RhNiCu2 (I-4m2, #119)
functional: HSE06
calculated band gap: 0.00 eV

FeCo2Ni5 (Cmmm, #65)
functional: LDA
calculated band gap: 0.00 eV

Y3Ni2Zn(101) surface (P4/mmm, #123), 12.9 Å film
functional: HISS
calculated band gap: 0.00 eV

LiFeHf2O6 (R3, #146)
functional: PBEsol
calculated band gap: 0.90 eV